Simulation summary

[r²SCAN] Zr10Ga6N (10-11) surface (space group #162), Ga (out of ZrGa) termination above Zr, Zr (out of ZrGa) and ZrGa: tensile surface stress τ averaged over in-plane directions = 1.1 N/m
[PBE0] monoclinic ZrO2 (space group #14), Ca_Zr–Ca_Zr complex (remark: the host may rearrange around Ca_Zr–Ca_Zr(-2)): (2-/4-) defect level above the top of the valence band = 2.37 eV
[r²SCAN] diamond cubic Si (space group Fd-3m), P on Si's site next to a vacancy of Si: binding energy of the complex ((P_Si–V_Si)• formed from P_Si• + V_Si×, energy cost of separating the pair) = 0.82 eV, binding energy of the complex ((P_Si–V_Si)× formed from P_Si• + V_Si′, energy cost of separating the pair) = 1.23 eV
[r2SCAN with HSE06 band edges] NaCaSiO3(OH) (space group #4), V_Na defect (remark: further charges may be stable): number of unpaired electrons (q = 0) = 1, number of unpaired electrons (q = -1) = 0.00
[HSE] CsTaB2O6 (space group Pmn21), (100) surface, ending in O over O and B, from the bulk band edges: ionisation energy = 8.80 eV
[HSE] Hg2BeTe3 (space group #36), Gd_Hg defect (remark: 4f levels left out): (+/0) defect level above the top of the valence band = 1.22 eV, (+/0) defect level below the bottom of the conduction band = 0.00 eV
[r2SCAN+rVV10] C2H16N4O18P2U2 (01-1) surface (space group #2), O termination above OHN, from the bulk band edges: ionisation energy = 7.92 eV
[r²SCAN] NdCrOSe2 (space group C2/m), (100) surface, ending in half a plane of Se over O and, on the other side, ending in half a plane of Se over Se and 2 Cr: mean specific surface energy = 1.01 J m⁻², isotropic part of the mean tensile surface stress = 0.7 N/m
[HSE] Sr3CuPtO6 (001) surface (space group #15), half a layer of O termination above half a layer of Pt, O, half a layer of O and Sr, from the bulk band edges: ionisation energy = 5.92 eV
[HSE] SrO3 (space group Aea2), N on O's site, site 4a at 0 0 0.47: (+/0) defect level above the top of the valence band = 1.29 eV, (+/0) defect level below the bottom of the conduction band = 3.19 eV, (0/-) defect level above the top of the valence band = 3.25 eV, (0/-) defect level below the bottom of the conduction band = 1.23 eV
[HSE] CaYAuTe3 (space group P21/m), (001) surface, ending in 2 Te over Y, from the bulk band edges: ionisation energy = 4.98 eV
[r2SCAN+rVV10 with HSE06 band edges] BaAgAs (space group #194), Ag_Ba defect, optimal growth conditions for forming the defect: formation energy at the VBM for charge state 0 = 1.13 eV, formation energy at the VBM for charge state -1 = 1.13 eV
[r²SCAN] Ba4Y2Cu5FeO14 (130) surface (space group #65), half a layer of O termination above half a layer of O, O, O, BaCu and YCu: work function Φ = 4.56 eV
[r²SCAN] MgCdGe2P4 (101) surface (space group #82), half a layer of P termination above Cd and, on the other side, half a layer of P termination above Mg: mean specific surface energy = 0.86 J m⁻², energy of the lowest unoccupied surface state below the CBM = 1.04 eV, isotropic part of the mean tensile surface stress = 2.4 N/m
[PBE0] quartz (SiO2) (space group #154), As_Si–F_i complex (remark: the host may rearrange around As_Si–F_i(-2)): (0/2-) defect level above the top of the valence band = 5.94 eV
[r²SCAN] delafossite CuInO2 (01-15) surface (space group #166), half a layer of InO2 termination above Cu: energy of filled surface states above the top of the valence band = 0.39 eV, energy of the lowest unoccupied surface state below the CBM = 0.17 eV, tensile surface stress τ averaged over in-plane directions = 1.3 N/m
[r2SCAN with HSE06 band edges] Ba2MgSi2O7 (space group #15), N_O defect, Wyckoff site 4e at 0, 0.33, 0.25, growth conditions giving the lowest defect formation energy: E_form (EF at midgap) = 1.34 eV
[HSE] 4H-SiC (space group P63mc), Sc on Si's site next to a vacancy of Si (remark: Sc_Si–v_Si(-3) can rearrange into a lower defect; Sc_Si–v_Si(-4) may not be converged; Sc_Si–v_Si can rearrange into a lower defect): (3-/4-) defect level above the top of the valence band = 2.96 eV, (3-/4-) defect level below the bottom of the conduction band = 0.18 eV
[r²SCAN] L10 PtZn (101) surface, PtZn termination above PtZn: outward relaxation of surface Zn atoms relative to the slab center = 0.08 angstrom, outward relaxation of surface Pt atoms relative to the slab center = -0.10 angstrom
[r²SCAN] L21 Co2FeGe, dilute B_Ge defect: ΔH_soln (at solute saturation) = 1.54 eV, volume change = -8.8 Å³ per solute atom
[r2SCAN+rVV10 with HSE06 band edges] B1 SrTe, V_Sr defect, optimal growth conditions for forming the defect: E_form (EF at midgap) = 1.21 eV
[r2SCAN+rVV10] Ba2LaAlSe5 (010) surface (space group #36), Se termination above Se: outward relaxation of surface Se atoms relative to the slab center = -0.10 angstrom
[HSE] LiScS2 (10-11) surface (space group #166), half a layer of Li termination above S, from the bulk band edges: ionisation energy = 6.02 eV
[r²SCAN] Ag3BiCd2O6 (001) surface (space group #12), half a layer of Ag termination above 3 O: outward relaxation of surface Ag atoms relative to the slab center = -0.71 angstrom